We ran HSE06+BSE on cubic double perovskite Sr2AlTaO6 (under biaxial strain of +0.5% in the (110) plane) and found that its lowest direct exciton binding energy is 0.719 eV, its reflectivity at 589 nm is 13.86 % and its refractive index n (λ = 589 nm) is 2.186.